{"formula": "In-Ga-Zn oxide (amorphous, 3:1:1 metal atomic ratio)", "case": "O atom (bonded to 4 In; 2.64 Å from the defect) at an O vacancy (charge 0; the missing O was bonded to 3 In and 1 Zn; nearest metals In at 2.0 Å, In at 2.1 Å, Zn at 2.5 Å, In at 2.7 Å and Zn at 2.9 Å)", "xc": "r2SCAN", "remark": "such values missed their lab check; a learned potential made the glass; it may ionize in a larger cell; the sign means little, as η is near 1", "oxygen-17 quadrupolar coupling C_Q [MHz]": 2.76, "quadrupolar asymmetry parameter ηQ": 0.92}
{"formula": "a-Ga-Zn-O (cation ratio Ga:Zn = 2:1)", "case": "O atom (bonded to 2 Ga and 2 Zn; 3.46 Å from the defect) at an O vacancy (charge +2; the missing O was bonded to 2 Ga and 1 Zn; nearest metals Zn at 1.7 Å, Ga at 2.2 Å, Ga at 2.6 Å, Ga at 3.1 Å and Zn at 3.1 Å)", "xc": "HSE06 on r²SCAN geometries", "remark": "such values missed their lab check; a learned potential made the glass; includes a lasting rearrangement of the glass", "oxygen-17 quadrupolar coupling C_Q [MHz]": 2.14}
{"formula": "amorphous In-Ga-Zn oxide (In:Ga:Zn = 4:1:1)", "case": "O atom (bonded to 4 In; 3.00 Å from the defect) at interstitial H (charge -1; as H on metal; nearest metals In at 1.8 Å, In at 3.1 Å, In at 3.4 Å, In at 3.5 Å and In at 3.5 Å)", "xc": "r2SCAN", "remark": "such values missed their lab check; a learned potential made the glass; usually not the lowest form at this charge", "oxygen-17 quadrupolar coupling C_Q [MHz]": 1.41, "quadrupolar asymmetry parameter ηQ": 0.27}
{"formula": "low-density non-crystalline InGaZnO₄ (mass density 4.75 g/cm³)", "case": "O atom (bonded to 2 In and 1 Zn; 3.82 Å from the defect) at interstitial H (charge -1; as a hydroxyl; nearest metals In at 2.5 Å, Zn at 2.7 Å, Zn at 2.7 Å, In at 3.6 Å and Ga at 3.6 Å)", "xc": "HSE06 on r²SCAN geometries", "remark": "such values missed their lab check; a learned potential made the glass; metals trap two of the electrons, and in HSE06 such forms are almost never as stable as charge +1", "oxygen-17 quadrupolar coupling C_Q [MHz]": 4.59}
{"formula": "In-Ga-Zn oxide (amorphous, 2:3:1 metal atomic ratio)", "case": "O atom (bonded to 2 In and 1 Ga; 3.02 Å from the defect) at an O vacancy holding two H (charge +2; as one H on metal and a hydroxyl; the missing O was bonded to 1 In, 2 Ga and 1 Zn; nearest metals Ga at 1.8 Å, Ga at 2.3 Å, In at 2.4 Å, Zn at 2.8 Å and Ga at 3.4 Å)", "xc": "LAK on r²SCAN geometries", "remark": "such values missed their lab check; a learned potential made the glass; the sign means little, as η is near 1", "oxygen-17 quadrupolar coupling C_Q [MHz]": -2.07}
{"formula": "a-Ga-Zn-O (cation ratio Ga:Zn = 1:2)", "case": "O atom (bonded to 1 Ga and 2 Zn at 1.82 to 1.98 Å), quenched structure 6, no defects", "xc": "r2SCAN", "remark": "such values missed their lab check; a learned potential made the glass; the sign means little, as η is near 1", "oxygen-17 quadrupolar coupling C_Q [MHz]": 4.99, "quadrupolar asymmetry parameter ηQ": 0.97}
{"formula": "a-Ga-Zn-O (cation ratio Ga:Zn = 1:5)", "case": "O atom (bonded to 1 Ga and 2 Zn at 1.83 to 1.96 Å), quenched structure 4, no defects", "xc": "r2SCAN", "remark": "such values missed their lab check; a learned potential made the glass", "oxygen-17 quadrupolar coupling C_Q [MHz]": 4.79, "quadrupolar asymmetry parameter ηQ": 0.53}
{"formula": "amorphous In-Ga-Zn oxide (In:Ga:Zn = 1:3:6)", "case": "O atom (bonded to 1 Ga and 3 Zn; 3.83 Å from the defect) at an O vacancy (charge +2; the missing O was bonded to 1 Ga and 2 Zn; nearest metals Zn at 2.3 Å, Zn at 2.4 Å, Zn at 2.9 Å, Ga at 3.0 Å and Ga at 3.1 Å)", "xc": "r2SCAN", "remark": "such values missed their lab check; a learned potential made the glass; includes a lasting rearrangement of the glass", "oxygen-17 quadrupolar coupling C_Q [MHz]": -4.57, "quadrupolar asymmetry parameter ηQ": 0.61}
{"formula": "In-Ga-Zn oxide (amorphous, 3:2:1 metal atomic ratio)", "case": "O atom (bonded to 4 In; 3.77 Å from the defect) at interstitial H (charge -1; as H on metal; nearest metals In at 1.8 Å, In at 2.2 Å, Ga at 3.0 Å, Zn at 3.6 Å and In at 3.7 Å)", "xc": "r2SCAN", "remark": "such values missed their lab check; a learned potential made the glass; usually not the lowest form at this charge; includes a lasting rearrangement of the glass", "oxygen-17 quadrupolar coupling C_Q [MHz]": -2.01, "quadrupolar asymmetry parameter ηQ": 0.62}
{"formula": "In-Ga-Zn oxide (amorphous, 10:1:1 metal atomic ratio)", "case": "O atom (bonded to 3 In and 1 Ga at 2.01 to 2.38 Å), quenched structure 7, no defects", "xc": "r2SCAN", "remark": "such values missed their lab check; a learned potential made the glass", "oxygen-17 quadrupolar coupling C_Q [MHz]": -2.74, "quadrupolar asymmetry parameter ηQ": 0.21}
{"formula": "In-Ga-Zn oxide (amorphous, 2:1:1 metal atomic ratio)", "case": "O atom (bonded to 1 In, 1 Ga and 2 Zn; 2.80 Å from the defect) at an O vacancy holding one H (charge -1; as H on metal; the missing O was bonded to 2 In and 1 Ga; nearest metals In at 2.0 Å, In at 2.1 Å, Ga at 2.1 Å, Zn at 2.7 Å and Zn at 3.2 Å)", "xc": "LAK on r²SCAN geometries", "remark": "such values missed their lab check; a learned potential made the glass; it may ionize in a larger cell; metals trap two of the electrons, and in HSE06 such forms are almost never as stable as charge +1", "oxygen-17 quadrupolar coupling C_Q [MHz]": 1.57}
{"formula": "amorphous In-Ga-Zn oxide (In:Ga:Zn = 1:4:1)", "case": "O atom (bonded to 3 Ga and 1 Zn at 1.89 to 2.19 Å), defect-free, quenched sample 3", "xc": "HSE06 on r²SCAN geometries", "remark": "such values missed their lab check; a learned potential made the glass", "oxygen-17 quadrupolar coupling C_Q [MHz]": 2.74}
{"formula": "amorphous Ga2O3", "case": "O atom (bonded to 3 Ga; 3.32 Å from the defect) at an O vacancy (charge +2; the missing O was bonded to 3 Ga; nearest metals Ga at 1.7 Å, Ga at 2.0 Å, Ga at 2.8 Å, Ga at 3.3 Å and Ga at 3.3 Å)", "xc": "r2SCAN", "remark": "such values missed their lab check; a learned potential made the glass; includes a lasting rearrangement of the glass", "oxygen-17 quadrupolar coupling C_Q [MHz]": 5.25, "quadrupolar asymmetry parameter ηQ": 0.30}
{"formula": "In-Ga-Zn oxide (amorphous, 1:3:2 metal atomic ratio)", "case": "O atom (bonded to 2 Ga and 1 Zn; 2.86 Å from the defect) at an O vacancy (charge 0; the missing O was bonded to 2 Ga and 1 Zn; nearest metals Ga at 1.5 Å, Ga at 1.6 Å, Zn at 1.9 Å, Ga at 3.5 Å and Zn at 3.5 Å)", "xc": "HSE06 on r²SCAN geometries", "remark": "such values missed their lab check; a learned potential made the glass", "oxygen-17 quadrupolar coupling C_Q [MHz]": 3.98}
{"formula": "a-In-Ga-O (cation ratio In:Ga = 1:2)", "case": "O atom (bonded to 1 In and 3 Ga at 1.92 to 2.23 Å), quenched structure 8, no defects", "xc": "HSE06 on r²SCAN geometries", "remark": "such values missed their lab check; a learned potential made the glass", "oxygen-17 quadrupolar coupling C_Q [MHz]": -2.17}
{"formula": "a-In-Zn-O (cation ratio In:Zn = 2:1)", "case": "O atom (bonded to 4 In at 2.18 to 2.23 Å), quenched structure 3, no defects", "xc": "r2SCAN", "remark": "such values missed their lab check; a learned potential made the glass", "oxygen-17 quadrupolar coupling C_Q [MHz]": -1.71, "quadrupolar asymmetry parameter ηQ": 0.60}